Computed values

| Crystal | System | Functional | Remark | log10 of net reaction events per site per second at 150 °C, disregarding competing reactions | log10 of net reaction events per site per second at 250 °C, disregarding competing reactions | log10 of net reaction events per site per second at 350 °C, disregarding competing reactions |
|---|---|---|---|---|---|---|
| a-HfO2 (6.7 OH/nm²) | reaction O-H* + HfCp(OMe)3 → O-Hf(C5H5)(OMe)2* + MeOH (HfCp(OMe)3 = (cyclopentadienyl)trimethoxohafnium) at a full inhibitor layer of bis(dimethylamino)dimethylsilane (bound by SiMe2(NMe2)2 + H* → SiC4H12N* + C2H7N; 1.7 per nm²), 1.19 nm² supercell, gas pressure 10 Pa | transition-state theory on HSE06-D3(BJ)//r2SCAN+rVV10 | not checked against measurements; from a constrained structure, not a true saddle; includes a rearrangement of the surface; one patch of a glass that a learned potential made; the top may be a constrained point on the way into the layer; with estimated vibrations | -5.6 | -5.7 | -5.8 |